DFT results

formula	functional	shortest distance to an Ag atom at the most stable adsorption site [Å]	adatom height at the lowest-energy site, relative to the outermost atom of the clean surface [Å]	QTAIM (Bader) charge at the minimum-energy site [e]	absolute value of the Hirshfeld-projected spin moment on the adatom, most stable site [μ_B]	energy of the hcp hollow relative to the fcc hollow [eV]
individual W adatom on Ag(111) at +1.5% (tensile) in-plane biaxial strain	r2SCAN+rVV10	2.75	2.09	0.24	4.36	0.016